Task: estimate the harmonic transition-state theory on optB88-vdW//rev-vdW-DF2 result for the reaction HI* + O* → OH* + I* on Al/Co-terminated CoAl(110) (remark: the same calculation in rev-vdW-DF2 missed its lab check on barriers; no saddle was found on the path).
Answer: log10 k_fwd (s⁻¹ per site, unit coverages) at 200 °C 12.4, log10 k_fwd (s⁻¹ per site, unit coverages) at 300 °C 12.7, log10 k_fwd (s⁻¹ per site, unit coverages) at 400 °C 12.9 and log10 of the reverse rate constant in s⁻¹ at 300 °C, per site at unit coverages 0.9

Q: What does harmonic transition-state theory on optB88-vdW//rev-vdW-DF2 give for the reaction Ir(C2H4)2(Cp)* → Ir(cyclo[CCHCHCHCH])(C2H4)2* + H* on Ir(111) (remark: the same calculation in rev-vdW-DF2 missed its lab check on barriers; the barrier may be too low, as DFT didn't follow the whole path; no saddle, as the path falls straight to the products)?
A: The log10 of the forward rate constant in s⁻¹ at 200 °C is 12.4, the log10 of the forward rate constant in s⁻¹ at 300 °C is 12.5, the log10 of the forward rate constant in s⁻¹ at 400 °C is 12.7, the log10 of the reverse rate constant in s⁻¹ at 300 °C, per site at unit coverages is -9.8 and the log₁₀ of the surface reaction probability per collision from the gas phase at 300 °C is 0.0.

Task: estimate the harmonic transition-state theory on r2SCAN+rVV10//rev-vdW-DF2 result for the reaction MoCp2Cl2* + B* → MoCp2Cl* + BCl* on Mo(110) (remark: the same calculation in rev-vdW-DF2 missed its lab check on barriers; the barrier may be far too high, as the path may not begin at the reactant's lowest pose).
Answer: log10 k_fwd (s⁻¹ per site, unit coverages) at 200 °C -5.9, log10 k_fwd (s⁻¹ per site, unit coverages) at 300 °C -2.6, log10 k_fwd (s⁻¹ per site, unit coverages) at 400 °C -0.2 and log10 of the reverse rate constant in s⁻¹ at 300 °C, per site at unit coverages -25.9

Task: estimate the harmonic transition-state theory on r2SCAN+rVV10//rev-vdW-DF2 result for the step from cyclo[C(C(CH₂)(CH₃))CHCHC(CH₃)(O)CHCH]* and O* (initial state) to cyclo[C(C(CH)(CH₃))CHCHC(CH₃)(O)CHCH]* and OH* (final state) on the Ru(101̄1) facet (remark: the same calculation in rev-vdW-DF2 missed its lab check on barriers).
Answer: log10 k_fwd (s⁻¹ per site, unit coverages) at 200 °C -2.7, log10 k_fwd (s⁻¹ per site, unit coverages) at 300 °C 0.2, log10 k_fwd (s⁻¹ per site, unit coverages) at 400 °C 2.2 and log10 of the reverse rate constant in s⁻¹ at 300 °C, per site at unit coverages 2.3

Task: estimate the harmonic transition-state theory on rev-vdW-DF2 result for CH₂CCC* → CH₂C* + C2* on Ni/Si-terminated NiSi(111) (remark: this method missed its lab check on barriers; the surface itself rearranges; the barrier may be far too high, as the path may not begin at the reactant's lowest pose).
Answer: log10 of the forward rate constant in s⁻¹ at 200 °C -6.9, log10 of the forward rate constant in s⁻¹ at 300 °C -3.2, log10 of the forward rate constant in s⁻¹ at 400 °C -0.6 and log10 of the reverse rate constant in s⁻¹ at 300 °C, per site at unit coverages 1.0

Q: What does harmonic transition-state theory on rev-vdW-DF2 give for CH₃N(CH₃)CH₂C(CH₃)O* ⟶ CH₃N(CH₃)CHC(CH₃)O* + H* at the Ni-terminated (100) facet of δ-phase Ni₂Si (lattice constants b < a < c) (remark: this method missed its lab check on barriers)?
A: The log10 of the forward rate constant in s⁻¹ at 200 °C is 6.7, the log10 of the forward rate constant in s⁻¹ at 300 °C is 8.0, the log10 of the forward rate constant in s⁻¹ at 400 °C is 8.9, the log10 of the reverse rate constant in s⁻¹ at 300 °C, per site at unit coverages is 6.8 and the log₁₀ of the surface reaction probability per collision from the gas phase at 300 °C is 0.0.

Task: estimate the harmonic transition-state theory on RPBE//rev-vdW-DF2 result for bond scission in CHC* to give CH* and a carbon adatom on the Si-terminated PtSi(011) facet (axes ordered b < a < c) (remark: the surface itself rearranges; only an estimate, as no saddle converged).
Answer: log10 of the forward rate constant in s⁻¹ at 200 °C -19.0, log10 of the forward rate constant in s⁻¹ at 300 °C -13.7, log10 of the forward rate constant in s⁻¹ at 400 °C -10.0 and log10 of the reverse rate constant in s⁻¹ at 300 °C, per site at unit coverages 6.4

Q: What does harmonic transition-state theory on r2SCAN+rVV10//rev-vdW-DF2 give for the reaction Cu(CF3C(O)CC(CF3)O)(cod)* → Cu(cod)* + CF3C(O)CC(CF3)O* on Al-terminated θ-CuAl2(001) (cod: 1,5-cyclooctadiene) (remark: the same calculation in rev-vdW-DF2 missed its lab check on barriers; the barrier may be far too high, as the path may not begin at the reactant's lowest pose)?
A: The log10 of the forward rate constant in s⁻¹ at 200 °C is 5.9, the log10 of the forward rate constant in s⁻¹ at 300 °C is 7.6, the log10 of the forward rate constant in s⁻¹ at 400 °C is 8.7 and the log10 of the reverse rate constant in s⁻¹ at 300 °C, per site at unit coverages is 2.0.

Q: What does harmonic transition-state theory on optB88-vdW//rev-vdW-DF2 give for the surface reaction SiHOH_ads → OH_ads + SiH_ads on tetragonal MoSi₂(112), Si termination (remark: the same calculation in rev-vdW-DF2 missed its lab check on barriers)?
A: The log10 of the forward rate constant in s⁻¹ at 200 °C is 8.3, the log10 of the forward rate constant in s⁻¹ at 300 °C is 9.0 and the log10 of the forward rate constant in s⁻¹ at 400 °C is 9.6.

Task: estimate the harmonic transition-state theory on RPBE//rev-vdW-DF2 result for the reaction chain-C6* → CCCCC* + C* on Si-terminated tetragonal WSi2(112) (chain-C6: a chain of bare carbon atoms) (remark: the surface itself rearranges; only an estimate, as no saddle converged).
Answer: log10 of the forward rate constant in s⁻¹ at 200 °C -5.8, log10 of the forward rate constant in s⁻¹ at 300 °C -2.4, log10 of the forward rate constant in s⁻¹ at 400 °C 0.0 and log10 of the reverse rate constant in s⁻¹ at 300 °C, per site at unit coverages 2.9

Q: What does harmonic transition-state theory on rev-vdW-DF2 give for the reaction CH2NH2* → CH2NH* + H* on Si-terminated CoSi2(111) (remark: this method missed its lab check on barriers)?
A: The log10 of the forward rate constant in s⁻¹ at 200 °C is 3.7, the log10 of the forward rate constant in s⁻¹ at 300 °C is 5.3, the log10 of the forward rate constant in s⁻¹ at 400 °C is 6.4 and the log10 of the reverse rate constant in s⁻¹ at 300 °C, per site at unit coverages is 1.1.

Q: What does harmonic transition-state theory on optB88-vdW//rev-vdW-DF2 give for the reaction SiOCH(CH3)2* → CH3CH(CH3)O* + Si* on Si-terminated C49-TiSi2(021) (axes a < c < b) (remark: the same calculation in rev-vdW-DF2 missed its lab check on barriers)?
A: The log10 of the forward rate constant in s⁻¹ at 200 °C is 2.9, the log10 of the forward rate constant in s⁻¹ at 300 °C is 4.6, the log10 of the forward rate constant in s⁻¹ at 400 °C is 5.8 and the log10 of the reverse rate constant in s⁻¹ at 300 °C, per site at unit coverages is 1.9.

Task: estimate the harmonic transition-state theory on RPBE//rev-vdW-DF2 result for the dissociation step *CoH(PF₃) → *CoH + *PF₃ on the (0001) facet of Co (remark: a ligand is bound by another atom than usual).
Answer: log10 of the forward rate constant in s⁻¹ at 200 °C 7.7, log10 of the forward rate constant in s⁻¹ at 300 °C 8.6 and log10 of the forward rate constant in s⁻¹ at 400 °C 9.3

Task: estimate the harmonic transition-state theory on rev-vdW-DF2 result for the dissociation of adsorbed HCO into adsorbed CO and H on Rh(211) (remark: this method missed its lab check on barriers).
Answer: log10 of the forward rate constant in s⁻¹ at 200 °C 13.0, log10 of the forward rate constant in s⁻¹ at 300 °C 13.1, log10 of the forward rate constant in s⁻¹ at 400 °C 13.1 and log10 of the reverse rate constant in s⁻¹ at 300 °C, per site at unit coverages 2.6

Q: What does harmonic transition-state theory on rev-vdW-DF2 give for dissociation of adsorbed C₂H₄ into 2 adsorbed CH₂ on the Al-terminated Al₃Ti(110) surface (remark: this method missed its lab check on barriers)?
A: The log10 of the forward rate constant in s⁻¹ at 200 °C is 0.7, the log10 of the forward rate constant in s⁻¹ at 300 °C is 3.0, the log10 of the forward rate constant in s⁻¹ at 400 °C is 4.6, the log10 of the reverse rate constant in s⁻¹ at 300 °C, per site at unit coverages is -0.6 and the log₁₀ of the surface reaction probability per collision from the gas phase at 300 °C is -9.8.

Task: estimate the harmonic transition-state theory on optB88-vdW//rev-vdW-DF2 result for the reaction Mo((CH3)3CN)2(N(CH3)2)2* + H* → Mo((CH3)3CN)2(N(CH3)2)* + HN(CH3)2* on Mo/N-terminated β-Mo2N(001) (remark: the same calculation in rev-vdW-DF2 missed its lab check on barriers; the program warned about an electronic state; the saddle is only one stage's, and another may be higher; DFT didn't follow the whole path).
Answer: log10 k_fwd (s⁻¹ per site, unit coverages) at 200 °C -5.4, log10 k_fwd (s⁻¹ per site, unit coverages) at 300 °C -2.1, log10 k_fwd (s⁻¹ per site, unit coverages) at 400 °C 0.2 and log10 of the reverse rate constant in s⁻¹ at 300 °C, per site at unit coverages -2.6

Q: What does harmonic transition-state theory on optB88-vdW//rev-vdW-DF2 give for the reaction Ta(N(CH3)2)3(NH2)* → Ta(N(CH3)2)3* + NH2* on N-terminated ε-TaN(10-11) (remark: the same calculation in rev-vdW-DF2 missed its lab check on barriers; a much lower path may exist)?
A: The log10 of the forward rate constant in s⁻¹ at 200 °C is 2.3, the log10 of the forward rate constant in s⁻¹ at 300 °C is 4.6, the log10 of the forward rate constant in s⁻¹ at 400 °C is 6.2 and the log10 of the reverse rate constant in s⁻¹ at 300 °C, per site at unit coverages is -2.3.

Task: estimate the harmonic transition-state theory on RPBE//rev-vdW-DF2 result for the reaction BH* → B* + H* on Ni(111).
Answer: log10 of the forward rate constant in s⁻¹ at 200 °C 4.5, log10 of the forward rate constant in s⁻¹ at 300 °C 6.1, log10 of the forward rate constant in s⁻¹ at 400 °C 7.2 and log10 of the reverse rate constant in s⁻¹ at 300 °C, per site at unit coverages 10.7

Task: estimate the harmonic transition-state theory on rev-vdW-DF2 result for the reaction Ti(CH3C(CH2)CH3)CpCl2* → TiCpCl2* + CH3C(CH2)CH3* on Al-terminated γ-TiAl(110) (remark: this method missed its lab check on barriers; no saddle, as the path falls straight to the products).
Answer: log10 of the forward rate constant in s⁻¹ at 200 °C 11.4, log10 of the forward rate constant in s⁻¹ at 300 °C 11.8, log10 of the forward rate constant in s⁻¹ at 400 °C 12.1 and log10 of the reverse rate constant in s⁻¹ at 300 °C, per site at unit coverages 0.9

Q: What does harmonic transition-state theory on RPBE//rev-vdW-DF2 give for the reaction RuCl₂(CO)* → RuCl₂* + CO* on Ru/Si-terminated CsCl-type RuSi(110)?
A: The log10 of the forward rate constant in s⁻¹ at 200 °C is 0.9, the log10 of the forward rate constant in s⁻¹ at 300 °C is 2.9, the log10 of the forward rate constant in s⁻¹ at 400 °C is 4.4 and the log10 of the reverse rate constant in s⁻¹ at 300 °C, per site at unit coverages is 1.3.

Q: What does harmonic transition-state theory on r2SCAN+rVV10//rev-vdW-DF2 give for the reaction Al(C2H5)3F* → Al(C2H5)2F* + C2H5* on Al/Rh-terminated RhAl(110) (remark: the same calculation in rev-vdW-DF2 missed its lab check on barriers; a bond is so stretched that an adsorbate may be little more than its pieces)?
A: The log10 of the forward rate constant in s⁻¹ at 200 °C is 11.9, the log10 of the forward rate constant in s⁻¹ at 300 °C is 12.2 and the log10 of the forward rate constant in s⁻¹ at 400 °C is 12.4.

Q: What does harmonic transition-state theory on r2SCAN+rVV10//rev-vdW-DF2 give for the dissociation of adsorbed SiCl(CH₃)₃ into adsorbed Si(CH₃)₃ and Cl on Cu(111) (remark: the same calculation in rev-vdW-DF2 missed its lab check on barriers)?
A: The log10 of the forward rate constant in s⁻¹ at 200 °C is 1.8, the log10 of the forward rate constant in s⁻¹ at 300 °C is 3.6, the log10 of the forward rate constant in s⁻¹ at 400 °C is 4.9, the log10 of the reverse rate constant in s⁻¹ at 300 °C, per site at unit coverages is 0.2 and the log₁₀ of the surface reaction probability per collision from the gas phase at 300 °C is -7.2.

Q: What does harmonic transition-state theory on optB88-vdW//rev-vdW-DF2 give for the reaction TiI4* + SiCl3* → TiI3* + SiCl3I* on Si-terminated TiSi(210) (axes b < c < a) (remark: the same calculation in rev-vdW-DF2 missed its lab check on barriers; close to its periodic image, so may depend on the cell's size; a lower path, on which other bonds change too, may exist; a much lower path may exist)?
A: The log10 k_fwd (s⁻¹ per site, unit coverages) at 200 °C is -12.0, the log10 k_fwd (s⁻¹ per site, unit coverages) at 300 °C is -7.7, the log10 k_fwd (s⁻¹ per site, unit coverages) at 400 °C is -4.6 and the log10 of the reverse rate constant in s⁻¹ at 300 °C, per site at unit coverages is 5.2.

Q: What does harmonic transition-state theory on r2SCAN+rVV10//rev-vdW-DF2 give for C-O bond scission in adsorbed CO to give C* + O* on Al/Sc-terminated Al₃Sc(111) (remark: the same calculation in rev-vdW-DF2 missed its lab check on barriers; no saddle, as the path falls straight to the products)?
A: The log10 of the forward rate constant in s⁻¹ at 200 °C is 8.8, the log10 of the forward rate constant in s⁻¹ at 300 °C is 9.2, the log10 of the forward rate constant in s⁻¹ at 400 °C is 9.6 and the log₁₀ of the surface reaction probability per collision from the gas phase at 300 °C is 0.0.